Formula, Symmetry, Functional, Remark, Formation energy [eV/atom]
Sr4CuPd3, Pm, PET-MAD-S 1.6 (machine-learned potential), -, -0.45
monoclinic Hf2VS4Te2, "C2/m, #12", r2SCAN+D3(BJ), doubtful: it includes the strain energy of another functional's geometry, -1.29